First-principles data

Crystal, Case, Theory, Remark, Result
SiO2 on Si(001) (model 3), "Si dangling bond (backed by three Si, a model of the Pb1 centre) near the interface, 1.0 Å into the Si from interface 1, total charge -1, reaction: Si-H → H in one of that atom's back bonds", HSE06 + transition-state theory with a kT/h prefactor, "one path at one site in one model; a carrier stays in the bands, so the reacting atoms have another charge; this method missed its lab check", "log10 kf (kf in s⁻¹, ZPE-corrected) at 125 °C -11.7; log10 kf (kf in s⁻¹, ZPE-corrected) at 400 °C -1.4"
trivalent Si center back-bonded to two Si atoms and one O atom near the Si(001)/HfSiO4 interface, "0.7 Å into the Si from interface 1, the upper (001) face of Si against HfSiO4, total charge 0, reaction: Si-H + H′2 → Si-H′ + HH′", HSE06 + transition-state theory with a kT/h prefactor, one path at one site in one model; this method missed its lab check, "log10 kf (kf in s⁻¹, ZPE-corrected) at 125 °C -13.0; log10 kf (kf in s⁻¹, ZPE-corrected) at 400 °C -2.2"
an O vacancy near the interface of SiO2 on 4H-SiC(11-20), "0.0 Å into the amorphous SiO2 from interface 1, total charge +1, reaction: Si-H-Si → Si-Si + H on a nearby anion", HISS + transition-state theory with a kT/h prefactor, one path at one site in one model; not checked against measurements, "log10 kf (kf in s⁻¹, ZPE-corrected) at 125 °C -11.4; log10 kf (kf in s⁻¹, ZPE-corrected) at 400 °C -1.3; common logarithm of the zero-point-corrected back-reaction rate in s⁻¹ at 125 °C -10.5; common logarithm of the zero-point-corrected back-reaction rate in s⁻¹ at 400 °C -0.7"
O vacancy close to the interface of a HfO2/SiO2 gate stack on Si0.75Ge0.25(001) biaxially strained to match Si, "1.2 Å into the amorphous SiO2 from interface 1, the upper (001) face of Si0.75Ge0.25 against SiO2, total charge 0, reaction: Si-Si + H2O → Si-OH + H-Si", r2SCAN+rVV10 + transition-state theory with a kT/h prefactor, one path at one site in one model; may include a change elsewhere in the stack; not checked against measurements, "log10 kf (kf in s⁻¹, ZPE-corrected) at 125 °C 5.6; log10 kf (kf in s⁻¹, ZPE-corrected) at 400 °C 8.8; common logarithm of the zero-point-corrected back-reaction rate in s⁻¹ at 125 °C -19.8; common logarithm of the zero-point-corrected back-reaction rate in s⁻¹ at 400 °C -6.2"
regular O atom near the interface of SiO2 on Si0.75Ge0.25(001) strained to Si, "0.5 Å into the amorphous SiO2 from interface 1, total charge +1, reaction: H in a bond of the channel → H on the interface's O", HSE06 + transition-state theory with a kT/h prefactor, one path at one site in one model; the reactants have a lower arrangement; not checked against measurements, "log10 kf (kf in s⁻¹, ZPE-corrected) at 125 °C -4.3; log10 kf (kf in s⁻¹, ZPE-corrected) at 400 °C 3.0"
interfacial Si dangling bond with two Si and one Ge neighbours at SiO2 on Si0.5Ge0.5(001) coherently strained to Si, "0.8 Å into the Si0.5Ge0.5 from interface 2, total charge 0, reaction: Si-H + NH3 → Si-NH2 + H2", HSE06 + transition-state theory with a kT/h prefactor, one path at one site in one model; may include a change elsewhere in the stack; not checked against measurements, "log10 kf (kf in s⁻¹, ZPE-corrected) at 125 °C 4.2; log10 kf (kf in s⁻¹, ZPE-corrected) at 400 °C 8.0; common logarithm of the zero-point-corrected back-reaction rate in s⁻¹ at 125 °C 2.3; common logarithm of the zero-point-corrected back-reaction rate in s⁻¹ at 400 °C 6.9"
regular Ge-Ge bond near the GeO2/Ge(001) interface, "1.1 Å into the Ge from interface 1, total charge 0, reaction: Ge-Ge + HCl → Ge-Cl + H-Ge", RPBE + transition-state theory with a kT/h prefactor, one path at one site in one model; may include a change elsewhere in the stack; an end point may not be fully relaxed; not checked against measurements, "log10 kf (kf in s⁻¹, ZPE-corrected) at 125 °C -7.5; log10 kf (kf in s⁻¹, ZPE-corrected) at 400 °C 1.1"
near-interface N dangling bond back-bonded to three Ga for Si3N4 on polar Al0.25Ga0.75N faces, "0.9 Å into the Al0.25Ga0.75N from interface 2, the N face, (000-1), of Al0.25Ga0.75N against Si3N4, total charge 0, reaction: N-H → bare N + H on a nearby anion", HISS + transition-state theory with a kT/h prefactor, one path at one site in one model; not checked against measurements, "log10 kf (kf in s⁻¹, ZPE-corrected) at 125 °C 7.4; log10 kf (kf in s⁻¹, ZPE-corrected) at 400 °C 9.9; common logarithm of the zero-point-corrected back-reaction rate in s⁻¹ at 125 °C 8.8; common logarithm of the zero-point-corrected back-reaction rate in s⁻¹ at 400 °C 10.7"
O-vacancy defect near the HfO2(100) (orthorhombic)/SiO2 (amorphous) interface, "5.0 Å into the amorphous SiO2 from interface 1, total charge 0, reaction: Si-Si + H2 → Si-H + H-Si", r2SCAN + transition-state theory with a kT/h prefactor, one path at one site in one model; may include a change elsewhere in the stack; not checked against measurements, "log10 kf (kf in s⁻¹, ZPE-corrected) at 125 °C -13.4; log10 kf (kf in s⁻¹, ZPE-corrected) at 400 °C -2.4; common logarithm of the zero-point-corrected back-reaction rate in s⁻¹ at 125 °C -21.6; common logarithm of the zero-point-corrected back-reaction rate in s⁻¹ at 400 °C -7.3"
•Ga≡N3 defect near the SiO2/GaN(1-100) interface, "0.7 Å into the GaN from interface 2, total charge 0, reaction: Ga• + HF → Ga-F + H", HSE06 + transition-state theory with a kT/h prefactor, "one path at one site in one model; an end point may not be fully relaxed; more than one step, with one saddle converged; not checked against measurements", "log10 kf (kf in s⁻¹, ZPE-corrected) at 125 °C -4.5; log10 kf (kf in s⁻¹, ZPE-corrected) at 400 °C 2.8; common logarithm of the zero-point-corrected back-reaction rate in s⁻¹ at 125 °C 3.7; common logarithm of the zero-point-corrected back-reaction rate in s⁻¹ at 400 °C 7.7"